compound, symmetry, case, functional, γ_surf [J/m2]
orthorhombic BNb11Si11Ta(231), Amm2, -, PBEsol, 1.7
BaCu2Te2, Pnma, (201) surface, r2SCAN+rVV10, 0.6
triclinic Cs7InSe16Zn12(110), P1, -, r2SCAN+rVV10, 0.4
Heusler GeLiNi2(111), -, -, r²SCAN, 1.3